| Crystal | Theory | Remark | ΔE_elec of reaction [eV] | ΔG at 200 °C with each gas at 1 bar [eV] | ΔG at 300 °C with each gas at 1 bar [eV] | ΔG at 400 °C with each gas at 1 bar [eV] |
|---|---|---|---|---|---|---|
| reaction Mo(PhMe)2(g) + 14 H2O2(g) → Mo(s) + 14 CO2(g) + 22 H2(g) | rev-vdW-DF2 | this method missed its lab check, putting depositions too far uphill | -35.52 | -51.47 | -53.94 | -56.43 |
| reaction 2 RuCp2(g) + 9 SiH2Cl2(g) → Ru2Si3(s) + 4 CpH(g) + 6 SiHCl3(g) + 4 H2(g) | r2SCAN+rVV10//rev-vdW-DF2 | this method missed its lab check, putting depositions too far uphill | -3.60 | -5.18 | -5.51 | -5.84 |